- LaZr₄N₆ (space group Cmcm): r2SCAN colour CIELAB (L*) 54, colour CIELAB (a*) -1, colour CIELAB (b*) -12, colour CIELAB (C*) 13
- ZrTi2Ni2Pd2As4 (space group Pm): r2SCAN nearest neighbours (Ni–As) 2.32 Å, nearest neighbours (Pd–As) 2.44 Å, nearest neighbours (Ti–As) 2.55 Å, nearest neighbours (Zr–As) 2.70 Å
- alpha-magnesium chloride: r2SCAN+rVV10 elastic constant (C11) 77.2 GPa, elastic constant (C12) 19.3 GPa, elastic constant (C13) 7.9 GPa, elastic constant (C33) 25.2 GPa, elastic constant (C44) 5.9 GPa, elastic constant (C14) -1.7 GPa
- La₃N₂Cl (space group P6₃/mmc): r2SCAN plasma frequency 3.06 eV, rms Fermi velocity 4.44 ×10⁵ m/s, resistivity times mean free path 24.5 ×10⁻¹⁶ Ω m², lowest plasma frequency 0.66 eV, highest plasma frequency 3.72 eV, resistivity times mean free path along best axis 16.7 ×10⁻¹⁶ Ω m²
- Sr₂Mg₂In₃ (space group Cmcm): r2SCAN plasma frequency 3.13 eV, rms Fermi velocity 4.42 ×10⁵ m/s, resistivity times mean free path 24.0 ×10⁻¹⁶ Ω m², lowest plasma frequency 2.80 eV, highest plasma frequency 3.69 eV, resistivity times mean free path along best axis 17.3 ×10⁻¹⁶ Ω m²
- Mg₇Ga₅Sn (space group Imm2): r2SCAN resistivity times mean free path along worst axis 20.2 ×10⁻¹⁶ Ω m²
- LaMgSnBi (space group Pmmm): r2SCAN+rVV10 quadrupole coupling size (Bi) 571 MHz, highest NQR line (Bi) 92.5 MHz
- ScTiNb (space group P4/nmm): r2SCAN resistivity times mean free path along worst axis 53.9 ×10⁻¹⁶ Ω m²